{"compound": "Fe6 Ni5 Pt1", "space_group": "Cmmm", "system": "Va_{Fe}^{×} defect (next to 4 Fe, 7 Ni and 1 Pt), 36-atom cell, from the pure elements", "method": "r2SCAN meta-GGA", "E_f [eV]": 1.84}
{"compound": "trigonal dititanium carbide", "space_group": "R-3m", "system": "F_{C} defect, 1 in 12", "method": "DFT (PBEsol)", "remark": "doubtful: it relaxed to a cell whose proportions differ from the given one's by over 8%", "energy of substitution [eV]": -1.08}